Calculated properties

Formula; Symmetry; Case; Functional; Remark; Result
La₃Ru₂Al₃; C2/m; -; PET-OMat-S (machine-learned potential); -; "shear modulus (VRH average) 27.51 GPa; Young's modulus (Voigt–Reuss–Hill average) 71.62 GPa; ν_VRH 0.301; longitudinal wave velocity of the polycrystalline aggregate 3.996 km/s; speed of sound (shear waves, polycrystal) 2.130 km/s; elastic Debye temperature θ_D 245.8 K"
BeMnO₂; I4̄2d; -; DD-r2SCANH; not the ground state; calculated bandgap energy 3.71 eV
K₂CaSnSe₄; P2/m; -; DFT-PBEsol; -; enthalpy of formation -1.10 eV atom⁻¹
Sr₂Pd₃ZnGa₄; P4̄m2; keeping the Sr₂Au₃ZnGa₄ lattice; DFT-r2SCAN; -; "C33 81.65 GPa; C44 22.41 GPa; ν_VRH 0.362; longitudinal wave velocity of the polycrystalline aggregate 3.618 km/s; speed of sound (shear waves, polycrystal) 1.681 km/s; elastic Debye temperature θ_D 204.1 K"
In3Ga2NAs4; Cm; -; PET-OMAD-S (machine-learned potential); without LO-TO splitting; highest optical phonon frequency at Γ 532 cm⁻¹
MnFe₂CoNi₂; Pmmm; keeping the MnFe₂PtNi₂ lattice; DFT-PBEsol; doubtful; average DOS within approximately ±0.2 eV of the Fermi level 1.181 states/eV per atom
GaBiS; C2/m; -; r2SCAN+D3(BJ); -; enthalpy of formation -0.45 eV atom⁻¹
LaAg₂SbO₂Se₂; P4mm; -; DFT-HSE06; -; calculated E_g^dir 0.971 eV
Ti₂Co₃Al₃; P4mm; -; MACE-MPA-0 (machine-learned potential); -; "C44 84.02 GPa; ν_VRH 0.288; longitudinal wave velocity of the polycrystalline aggregate 6.493 km/s; speed of sound (shear waves, polycrystal) 3.541 km/s; elastic Debye temperature θ_D 494.4 K"
WTi5Al2; P-4m2; -; DFT-HSE06; doubtful; enthalpy of formation -0.21 eV atom⁻¹
CaTl₂Bi₂; I4/mmm; -; DFT-r2SCAN; -; enthalpy of formation -0.28 eV atom⁻¹
Mg₇Zn; P6̄m2; -; DFT-PBEsol; -; atomic volume 21.1 Å3/atom
Ca2TiSnO6; Fm-3m; -; DFT-r2SCAN; -; "ρ 4.644 g cm⁻³; average distance from each atom to its closest neighbor 2.109 Å; unit-cell parameter a 7.884 Å; mean Ca-site bond distance (CN = 12) 2.788 Å"
Cu₃AsSe₄; P4̄3m; -; DFT-PBEsol; -; bulk modulus 73 GPa
SrSnN2O8; C2/m; -; SevenNet-l3i5 (machine-learned potential); -; atomic volume 12.6 Å3/atom
BaCa2Sn; Cmcm; +0.8% biaxial strain in the (001) plane; HISS; -; "E_strain 0.728 meV/atom; mean in-plane stress σ_∥ (positive = tensile) 0.345 GPa"
Pb3Hg4STe6; R3m; -; DFT-r2SCAN; -; enthalpy of formation -0.23 eV atom⁻¹
CaCu₂GeSe₄; I4̄; -; SOGGA; -; "photon energy at which the absorption coefficient reaches 10 μm⁻¹ 1.190 eV; optical reflectance for 589 nm light 23.95 %; 589 nm refractive index 2.530; extinction coefficient at 589 nm 0.920; 193 nm refractive index 1.838; extinction coefficient at 193 nm 1.837"
Cu₂HgGeS₂Te₂; C2; -; PET-OMat-S (machine-learned potential); -; "shear modulus (VRH average) 22.92 GPa; Young's modulus (Voigt–Reuss–Hill average) 60.23 GPa; ν_VRH 0.314; longitudinal wave velocity of the polycrystalline aggregate 3.733 km/s; speed of sound (shear waves, polycrystal) 1.945 km/s; elastic Debye temperature θ_D 222.6 K"
InF3; R-3c; -3% biaxial strain in the (0001) plane, other dimensions held; DFT-r2SCAN; -; "average distance from each atom to its closest neighbor 2.077 Å; shortest F–X distance (X in the first shell) 2.077 Å; longest center-to-vertex distance in the F coordination polyhedron 2.077 Å"
Ge₃Si₃C₄; Imm2; -; DFT-PBEsol; -; average DOS within approximately ±0.2 eV of the Fermi level 0.138 states/eV per atom
UFe₃B₂; P6/mmm; biaxially strained by +1.5% in the (0001) plane; DFT-r2SCAN; -; wavenumber of the lowest-lying optical phonon at the Brillouin zone centre (negative if imaginary) -32.61 cm⁻¹
Be₈HfTa₃; Fmmm; -; DFT-r2SCAN; -; atomic volume 11.7 Å3/atom
FeNi2Au; R-3m; +0.75% biaxial strain in the (0001) plane; DFT-PBEsol; -; "average DOS within approximately ±0.2 eV of the Fermi level 0.938 states/eV per atom; mean Fermi velocity ⟨v_F⟩ 3.526 10⁵ m/s; spin polarization around the Fermi energy -64.28 %; maximum local spin moment 2.721 μB; E_strain 1.288 meV/atom; mean in-plane stress σ_∥ (positive = tensile) 2.096 GPa"